Computed values

With r2SCAN meta-GGA, we obtain for ψ-Au<sub>3</sub>In<sub>2</sub> (ε<sub>biax</sub> = +2% in the (0001) plane, all other strains zero) (remark: doubtful) an E<sub>strained</sub> − E<sub>unstrained</sub> of 10.08 meV/atom. With PET-OMAD-S (machine-learned potential), we obtain for beta-niobium subnitride [P-31m, #162] (+2.4% equibiaxial strain in (0001)) an E<sub>strained</sub> − E<sub>unstrained</sub> of 14.24 meV/atom and a mean in-plane stress σ<sub>∥</sub> (positive = tensile) of 7.047 GPa. Calculations on Al<sub>7</sub>Ga<sub>2</sub>P<sub>3</sub>As<sub>6</sub> [Cm, #8] (-4.5% [100] uniaxial strain) with GFN1-xTB (tight binding) yield an E<sub>strained</sub> − E<sub>unstrained</sub> of 12.07 meV/atom and a tension-positive uniaxial stress of -3.819 GPa. Calculations on NbVO5 [Cm] (+4.5% shear strain between [010] and [100]) with DFT (PBE) yield an E<sub>strained</sub> − E<sub>unstrained</sub> of 2.298 meV/atom and a τ of 1.217 GPa. With DFT (PBE), we obtain for GaAlN<sub>2</sub> [P3m1, #156] (ε<sub>biax</sub> = +1% in the (0001) plane, all other strains zero) an E<sub>strained</sub> − E<sub>unstrained</sub> of 3.129 meV/atom and a mean in-plane stress σ<sub>∥</sub> (positive = tensile) of 4.474 GPa. With GFN1-xTB (tight binding), we obtain for Ge<sub>3</sub>Si [Pmn2<sub>1</sub>, #31] (+1.5% [001] uniaxial strain) an E<sub>strained</sub> − E<sub>unstrained</sub> of 1.642 meV/atom and a tension-positive uniaxial stress of 1.480 GPa. With PET-MAD-S 1.6 (machine-learned potential), we obtain for Co<sub>2</sub>GaAl [P4/mmm, #123] (-1% equibiaxial strain in (110)) an E<sub>strained</sub> − E<sub>unstrained</sub> of 2.885 meV/atom and a mean in-plane stress σ<sub>∥</sub> (positive = tensile) of -4.138 GPa. With rev-vdW-DF2, we obtain for WMo3Te8 [Pmm2] (+0.5% uniaxial strain along [100]) an E<sub>strained</sub> − E<sub>unstrained</sub> of 0.210 meV/atom and a tension-positive uniaxial stress of 0.578 GPa. Calculations on MoFeCo<sub>2</sub>P<sub>2</sub> [P-62m, #189] (+1% [0001] uniaxial strain) with SevenNet-0 (machine-learned potential) yield an E<sub>strained</sub> − E<sub>unstrained</sub> of 0.433 meV/atom and a tension-positive uniaxial stress of 1.198 GPa. Calculations on In<sub>2</sub>GaAlN<sub>4</sub> [Pm, #6] (under +5.4% shear between [001] and [010]) with GFN1-xTB (tight binding) yield an E<sub>strained</sub> − E<sub>unstrained</sub> of 5.087 meV/atom and a τ of 2.049 GPa. Calculations on Ti<sub>2</sub>WMoSi<sub>4</sub> [Pmm2, #25] (-1.5% equibiaxial strain in (001)) with MACE-MPA-0 (machine-learned potential) (remark: doubtful: it relaxed to a cell whose proportions differ from the given one's by over 8%) yield an E<sub>strained</sub> − E<sub>unstrained</sub> of 4.714 meV/atom and a mean in-plane stress σ<sub>∥</sub> (positive = tensile) of -3.341 GPa. Calculations on Ca<sub>2</sub>Sn (dicalcium stannide) [Pnma, #62] (under +0.75% shear between [010] and [100]) with DFT (PBE) yield an E<sub>strained</sub> − E<sub>unstrained</sub> of 0.151 meV/atom and a τ of 0.200 GPa. With DFT (PBE), we obtain for Li<sub>2</sub>AgSb [Cmcm, #63] (+0.8% equibiaxial strain in (001)) an E<sub>strained</sub> − E<sub>unstrained</sub> of 0.398 meV/atom and a mean in-plane stress σ<sub>∥</sub> (positive = tensile) of 0.464 GPa. Calculations on Ti4CoAl7 [Imm2] (-4.5% biaxial strain in the (001) plane, other dimensions held) with EAM (force field) yield an E<sub>strained</sub> − E<sub>unstrained</sub> of 49.79 meV/atom and a mean in-plane stress σ<sub>∥</sub> (positive = tensile) of -12.38 GPa. Calculations on In2Al2N3P [Pmm2] (+3% uniaxial strain along [100], other dimensions held) with PET-OMAD-S (machine-learned potential) yield an E<sub>strained</sub> − E<sub>unstrained</sub> of 8.746 meV/atom and a tension-positive uniaxial stress of 6.118 GPa. With SevenNet-0 (machine-learned potential), we obtain for Li2InFeO4 [I-4m2] (+3.6% shear strain between [100] and [001]) an E<sub>strained</sub> − E<sub>unstrained</sub> of 2.748 meV/atom and a τ of 2.358 GPa.